Computed values

Formula; Case; Functional; Remark; O K-edge NEXAFS centroid variability between sites (1 SD, n = 34) [eV]; Normalized first moment of the O K-edge XAS (528 to 548 eV, 1 eV broadening, aligned to the measured ZnO peak), averaged across the 14 sites with bonds to 2 Ga and 1 Zn [eV]; Normalized first moment of the O K-edge XAS (528 to 548 eV, 1 eV broadening, aligned to the measured ZnO peak), averaged across the 3 sites with bonds to 2 Ga and 2 Zn [eV]; Centre of gravity of the oxygen K-edge absorption spectrum over 528–548 eV, with 1 eV broadening and calibration to the measured peak of ZnO, averaged across the 9 sites with 3 Ga as bonded neighbours [eV]; Normalized first moment of the O K-edge XAS (528 to 548 eV, 1 eV broadening, aligned to the measured ZnO peak), averaged across the 3 sites with bonds to 3 Ga and 1 Zn [eV]; Normalized first moment of the O K-edge XAS (528 to 548 eV, 1 eV broadening, aligned to the measured ZnO peak), averaged across the 3 sites with bonds to 1 Ga and 3 Zn [eV]
amorphous Ga-Zn oxide (Ga:Zn = 2:1); O atom (of those within 4 Å) whose 1s level changes most at an O vacancy (charge +2); r2SCAN with a full core hole; "such values missed their lab check; a learned potential made the glass; some sites include a lasting rearrangement of the glass"; 0.21; 538.67; 538.67; 538.78; 538.83; 538.45